{"formula": "unsupported (111) nanosheet comprising 5 cationic layers of orthorhombic Pca21-Hf0.5Zr0.5O2", "case": "[001] polar axis, Hf and Zr on alternating atomic planes, H2O adsorbed on both surfaces at 4 per 45 Å² each", "xc": "LDA on r2SCAN+rVV10 geometries", "remark": "the same calculation in r2SCAN+rVV10 missed its lab check; includes the effect of the field from its faces' net charge", "ΔE_ads per H2O vs. the bare slab (exothermic if negative) [eV]": -1.548}
{"formula": "substrate-free HfO2 film 8 cation layers thick, cut parallel to the (112) plane of the tetragonal P42/nmc crystal", "case": "H2O adsorbed on both surfaces at 5 per 36 Å² each, indexed to lattice parameters 3.6, 3.6 and 5.2 Å", "xc": "one-shot HSE06 on r2SCAN+rVV10 orbitals and geometries", "remark": "the same calculation in r2SCAN+rVV10 missed its lab check; the film left that phase as it relaxed, and what it became depends on the search", "ΔE_ads per H2O vs. the bare slab (exothermic if negative) [eV]": -1.210}